First-principles data

cubic C in Fd-3m, substitutional vanadium, charge -1, spin 1, about Td symmetry, nucleus: C with 3 C at 1.49 Å and 1 V at 1.82 Å, 1.82 Å from the atom with the most spin, mean of 4 alike; DD-PBE0 on HSE06 geometries; ¹³C Fermi contact term a: -13.2 MHz; ¹³C anisotropic hyperfine parameter b (A∥ = a + 2b): 0.60 MHz; net unpaired spin inside the atomic Voronoi polyhedron: 0.014 electrons
4H-SiC, Ga-C pair (GaSi–CSi), 4H polytype, charge 0, spin 1/2, on the hexagonal site of Si and the quasi-cubic site of Si, about Cs symmetry, nucleus: C with 4 C at 1.59 to 1.68 Å, part of the defect, 1.59 Å from the atom with the most spin; DD-PBE0 on HSE06 geometries; ¹³C Fermi contact term a: -14.7 MHz; ¹³C anisotropic hyperfine parameter b (A∥ = a + 2b): 0.99 MHz; net unpaired spin inside the atomic Voronoi polyhedron: -0.001 electrons